Simulation summary

| Formula | Space group | Method | Elastic stiffness coefficient c44 [GPa] | VRH Poisson's ratio | Longitudinal acoustic velocity (polycrystalline average) [km s⁻¹] | S-wave velocity of the polycrystalline material [km s⁻¹] | Debye temperature derived from elastic moduli [K] |
|---|---|---|---|---|---|---|---|
| Ga3Hg2Ba | P6/mmm, hexagonal | PET-MAD-S 1.6 (machine-learned potential) | 9.97 | 0.365 | 2.675 | 1.232 | 142.1 |